Q: What does r2SCAN give for an In atom (with a share of the trapped electrons; neighbours O at 2.14, 2.17, 2.19, 2.21 and 2.32 Å; nearest metal In at 3.00 Å; 2.94 Å from the defect) at interstitial H (charge -1; as a hydroxyl; nearest metals In at 2.3 Å, In at 2.6 Å, In at 2.7 Å, In at 2.9 Å and In at 3.0 Å) in glassy In$_{2}$O$_{3}$ (remark: such values missed their lab check, which had only other elements; a learned potential made the glass; metals trap two of the electrons, and in HSE06 such forms are almost never as stable as charge +1; includes a lasting rearrangement of the glass)?
A: The ¹¹⁵In quadrupolar coupling constant C_Q is -137 MHz and the EFG tensor asymmetry is 0.85.

Task: estimate the HSE06 ΔSCF on r2SCAN+rVV10 geometries result for a surface Hf atom (bonded to 3 O and 4 F, and to N of the adsorbate; 2.6 Å below the adsorbate-free surface's top heavy atom) beside intact adsorbed Hf(NMe2)4 on amorphous HfO$_{2}$ bearing 6.7 fluorine atoms per square nanometer (coverage 0.84 per nm²) (remark: its lab check passed, but had no case like this; one small patch, and a learned potential made the glass; the surface is metastable, as it has a lower form; its calibration, in a metal, may not carry over; less sure for a transition metal in a compound).
Answer: Hf 4f7/2 BE (vs. E$_{vac}$ of the adsorbate-free surface, one-point calibration to experiment) 22.55 eV